Calculated properties

rhombohedral Ca₆Mg₂Sb₂Te₅ (space group R3̄m) was studied in HSE06, where its calculated bandgap equals 1.8 eV.
Within HSE06, Li3AsSe4 (space group I-42m) is found to have a calculated bandgap of 2.4 eV.